Simulation summary

According to harmonic transition-state theory on rev-vdW-DF2, the reaction Ir(Me-amd)(CO)2* → Ir(CH3NC(CH3)NCH2)(CO)2* + H* on Ir(111) precovered with 1.9 Me-amd per nm² (1.61 nm² cell, Me-amd: N,N'-dimethylacetamidinate) (remark: this method missed its lab check on clean surfaces' barriers; may be too fast, as any rise to the separated fragments isn't counted) has a log10 of the forward rate constant in s⁻¹ at 200 °C of 7.7, a log10 of the forward rate constant in s⁻¹ at 300 °C of 8.5, a log10 of the forward rate constant in s⁻¹ at 400 °C of 9.2 and a log10(sr) at 300 °C, with sr the reactive sticking coefficient without blocking by the layer of 0.0.
At the harmonic transition-state theory on optB88-vdW//rev-vdW-DF2 level, CH₃Cl(ads) → CH₃(ads) + Cl(ads) on HfN(100) with mixed Hf/N termination (remark: the same calculation in rev-vdW-DF2 missed its lab check on barriers) shows a log10 of the forward rate constant in s⁻¹ at 200 °C of 12.6, a log10 of the forward rate constant in s⁻¹ at 300 °C of 12.7, a log10 of the forward rate constant in s⁻¹ at 400 °C of 12.7, a log10 of the backward rate constant in site⁻¹ s⁻¹ at 300 °C and unit coverages of -14.1 and a common logarithm of the reaction probability per molecule striking the surface from the gas at 300 °C of 0.0.
According to harmonic transition-state theory on r2SCAN+rVV10//rev-vdW-DF2, *HCOOH → *CHOH + *O on CH₂CHCHCH₂*-precovered Mo(110), 1.8 CH₂CHCHCH₂* nm⁻² (A = 1.12 nm²) (remark: the same calculation in rev-vdW-DF2 missed its lab check on clean surfaces' barriers; the layer has a lower arrangement that the search missed; the barrier may be too high, as the path starts above the reactants' lowest state) has a log10 of the forward rate constant in s⁻¹ at 200 °C of 8.6, a log10 of the forward rate constant in s⁻¹ at 300 °C of 9.4, a log10 of the forward rate constant in s⁻¹ at 400 °C of 10.1 and a log10 of the backward rate constant in site⁻¹ s⁻¹ at 300 °C and unit coverages of -4.2.
At the harmonic transition-state theory on rev-vdW-DF2 level, the surface reaction Rh(CH₂CHCH₂)₃(ads) → Rh(CH₂CHCH₂)₂(ads) + CH₂CHCH₂(ads) on NH-covered Rh(211) (7.9 NH per nm²) (A = 1.78 nm²) (remark: this method missed its lab check on clean surfaces' barriers; an adsorbed state may be short-lived; may be too fast, as any rise to the separated fragments isn't counted) shows a log10 of the forward rate constant in s⁻¹ at 200 °C of 11.4, a log10 of the forward rate constant in s⁻¹ at 300 °C of 11.7 and a log10 of the forward rate constant in s⁻¹ at 400 °C of 11.9.
According to harmonic transition-state theory on RPBE//rev-vdW-DF2, the reaction Co(acac)3* → Co(acac)2* + acac* on Si-terminated CoSi2(111) precovered with 6.1 H per nm² (1.49 nm² cell, acac: acetylacetonate) (remark: DFT didn't follow the whole path; may be too fast, as any rise to the separated fragments isn't counted; the reactant is unbound in this method, so this means little) has a log10 of the forward rate constant in s⁻¹ at 200 °C of 11.4, a log10 of the forward rate constant in s⁻¹ at 300 °C of 11.9 and a log10 of the forward rate constant in s⁻¹ at 400 °C of 12.3.
According to harmonic transition-state theory on optB88-vdW//rev-vdW-DF2, SiH₃CH₃* → SiH₂CH₃* + H* on Ta-precovered, Si-terminated TaSi₂(10-12) (17.7 Ta/nm²) (A = 1.53 nm²) (remark: the same calculation in rev-vdW-DF2 missed its lab check on clean surfaces' barriers; it may split as it lands; the layer has a lower arrangement that the search missed; further bonds break past the saddle) has a log10 of the forward rate constant in s⁻¹ at 200 °C of 9.5, a log10 of the forward rate constant in s⁻¹ at 300 °C of 10.1 and a log10 of the forward rate constant in s⁻¹ at 400 °C of 10.5.
At the harmonic transition-state theory on optB88-vdW//rev-vdW-DF2 level, the reaction cyclo[CH2CHCHCHCHCH]* → C6H6* + H* on Mo/Si-terminated tetragonal MoSi2(110) (remark: the same calculation in rev-vdW-DF2 missed its lab check on barriers) shows a log10 of the forward rate constant in s⁻¹ at 200 °C of 8.2, a log10 of the forward rate constant in s⁻¹ at 300 °C of 9.5, a log10 of the forward rate constant in s⁻¹ at 400 °C of 10.3 and a log10 of the backward rate constant in site⁻¹ s⁻¹ at 300 °C and unit coverages of 5.4.
According to harmonic transition-state theory on rev-vdW-DF2, HCO(ads) → CO(ads) + H(ads) on RuAl(110) with mixed Al/Ru termination (remark: this method missed its lab check on barriers) has a log10 of the forward rate constant in s⁻¹ at 200 °C of 8.9, a log10 of the forward rate constant in s⁻¹ at 300 °C of 9.7, a log10 of the forward rate constant in s⁻¹ at 400 °C of 10.3 and a log10 of the backward rate constant in site⁻¹ s⁻¹ at 300 °C and unit coverages of 0.0.
According to harmonic transition-state theory on r2SCAN+rVV10//rev-vdW-DF2, the reaction NiCp(NO)* → Ni(NO)* + (Cp)* on Al/Ni-terminated NiAl(110) precovered with 10.7 H per nm² (A = 0.94 nm²) (remark: the same calculation in rev-vdW-DF2 missed its lab check on clean surfaces' barriers; the layer rearranges into a higher form than its reference, and a lower one may exist; the barrier may be too high, as the path starts above the reactants' lowest state; the saddle has no imaginary mode on a rigid slab; may be too fast, as any rise to the separated fragments isn't counted) has a log10 of the forward rate constant in s⁻¹ at 200 °C of -26.5, a log10 of the forward rate constant in s⁻¹ at 300 °C of -19.6 and a log10 of the forward rate constant in s⁻¹ at 400 °C of -14.7.
At the harmonic transition-state theory on r2SCAN+rVV10//rev-vdW-DF2 level, the elementary step SiF₃N(CH₃)₂* → SiF₂N(CH₃)₂* + F* on the Si-terminated ZrSi₂(021) surface, axes c < a < b (remark: the same calculation in rev-vdW-DF2 missed its lab check on barriers) shows a log10 of the forward rate constant in s⁻¹ at 200 °C of 8.0, a log10 of the forward rate constant in s⁻¹ at 300 °C of 8.7, a log10 of the forward rate constant in s⁻¹ at 400 °C of 9.2, a log10 of the backward rate constant in site⁻¹ s⁻¹ at 300 °C and unit coverages of 1.8 and a common logarithm of the reaction probability per molecule striking the surface from the gas at 300 °C of -3.7.
At the harmonic transition-state theory on rev-vdW-DF2 level, the surface reaction IrF₆* → IrF₅* + F* over IrSi(011), Si-terminated, axes b < a < c, with a preadsorbed I density of 7.6 per nm² (A = 1.57 nm²) (remark: this method missed its lab check on clean surfaces' barriers; the layer rearranges into a higher form than its reference, and a lower one may exist; may be too fast, as any rise to the separated fragments isn't counted) shows a log10 of the forward rate constant in s⁻¹ at 200 °C of 10.3, a log10 of the forward rate constant in s⁻¹ at 300 °C of 10.7 and a log10 of the forward rate constant in s⁻¹ at 400 °C of 11.0.
At the harmonic transition-state theory on RPBE//rev-vdW-DF2 level, cleavage of CH₃O* into HCHO* + H* on a D0₂₃ ZrAl₃(110) slab terminated by Al shows a log10 of the forward rate constant in s⁻¹ at 200 °C of -7.8, a log10 of the forward rate constant in s⁻¹ at 300 °C of -4.3, a log10 of the forward rate constant in s⁻¹ at 400 °C of -1.8 and a log10 of the backward rate constant in site⁻¹ s⁻¹ at 300 °C and unit coverages of 2.1.
At the harmonic transition-state theory on r2SCAN+rVV10//rev-vdW-DF2 level, cleavage of hydrogen from surface-bound PH₃, with PH₂ and H both staying adsorbed, on Mo₅Si₃(110) terminated by silicon (remark: the same calculation in rev-vdW-DF2 missed its lab check on barriers) shows a log10 of the forward rate constant in s⁻¹ at 200 °C of 12.7, a log10 of the forward rate constant in s⁻¹ at 300 °C of 12.8, a log10 of the forward rate constant in s⁻¹ at 400 °C of 12.8, a log10 of the backward rate constant in site⁻¹ s⁻¹ at 300 °C and unit coverages of 4.0 and a common logarithm of the reaction probability per molecule striking the surface from the gas at 300 °C of 0.0.
According to harmonic transition-state theory on r2SCAN+rVV10//rev-vdW-DF2, the step (CH₃)₃CNH₂* → CH₃C(CH₂)(CH₃)NH₂* + H* on p-cymene-precovered Ru(0001) (0.6 p-cymene/nm²) (1.59 nm² cell, cymene: p-cymene) (remark: the same calculation in rev-vdW-DF2 missed its lab check on clean surfaces' barriers; may be too fast, as any rise to the separated fragments isn't counted) has a log10 of the forward rate constant in s⁻¹ at 200 °C of 6.5, a log10 of the forward rate constant in s⁻¹ at 300 °C of 7.5 and a log10 of the forward rate constant in s⁻¹ at 400 °C of 8.2.
At the harmonic transition-state theory on rev-vdW-DF2 level, the conversion of adsorbed Pt(cod) and adsorbed O into adsorbed Pt(cyclo[CH₂CH₂CHCHCH₂CHCHCH]) and adsorbed OH on platinum(111) (cod: 1,5-cyclooctadiene) (remark: this method missed its lab check on barriers) shows a 200 °C forward rate constant per site at unit coverages, log10(k/s⁻¹) of 1.0, a 300 °C forward rate constant per site at unit coverages, log10(k/s⁻¹) of 3.2, a 400 °C forward rate constant per site at unit coverages, log10(k/s⁻¹) of 4.7 and a log10 of the backward rate constant in site⁻¹ s⁻¹ at 300 °C and unit coverages of 6.2.
According to harmonic transition-state theory on rev-vdW-DF2, the reaction cyclo[C(CH3)(NCH3)N(CH3)SiH2]* → SiH2N(C(CH3)(NCH3))(CH3)* on Ni/Si-terminated NiSi(010) (axes b < a < c) (remark: this method missed its lab check on barriers; a bond is so stretched that an adsorbate may be little more than its pieces; the barrier may be far too high, as the path may not begin at the reactant's lowest pose; the path may not begin at the reactant's pose) has a log10 of the forward rate constant in s⁻¹ at 200 °C of 8.5, a log10 of the forward rate constant in s⁻¹ at 300 °C of 9.4 and a log10 of the forward rate constant in s⁻¹ at 400 °C of 10.0.